PET-OMat-S (machine-learned potential) gives Ni3Cu3Ga2 in Pmmm an energy of formation of -0.23 eV per atom. DFT-HSE06 gives Co5 Ni3 in I-4m2 (remark: doubtful: it includes the strain energy of another functional's geometry) an energy of formation of -0.05 eV per atom.